Computed values

CsHBr2 (I4/mcm) by DFT (PBEsol) (remark: doubtful) => direction-averaged hole mass m_h (harmonic mean) 1.099 m₀
Sn3SiS4Se4 (P2/m), (100) biaxial strain, ε = +0.75% by r²SCAN+D3(BJ) => direction-averaged hole mass m_h (harmonic mean) 0.958 m₀, strain energy E_s 1.274 meV per atom, mean in-plane normal stress in the tension-positive convention 1.175 GPa